DFT results

compound; symmetry; theory; DOS effective mass md* of the conduction band [m₀]; Nc at 300 K [per cm³]; energy separation between the two lowest conduction bands [eV]; mh* [m₀]; density-of-states mass md* for holes [m₀]; effective density of states in the valence band at 300 K [per cm³]
BaPb3Cl8; I4/mmm; r²SCAN+rVV10; 0.50; 8.9e+18; 0.60; 1.5; 2.3; 9e+19